Calculated properties

When In5BN6 (P3m1) is calculated with rev-vdW-DF2 (remark: doubtful: it includes the strain energy of another functional's geometry), the ΔEf is 0.15 eV/atom.